| formula | symmetry | method | volume [Å³ per atom] |
|---|---|---|---|
| Ag<sub>2</sub>CdGeTe<sub>4</sub> | I-42m, no. 121 | r²SCAN+rVV10 | 31.6 |
| Ir<sub>2</sub>Si | P2/m, no. 10 | r2SCAN meta-GGA | 13.5 |
| Ba<sub>12</sub>Lu<sub>22</sub>AgScO<sub>48</sub> | P1, no. 1 | r2SCAN meta-GGA | 14.9 |
| Ba4Ge2Te3 | F-43m | r²SCAN+rVV10 | 41.4 |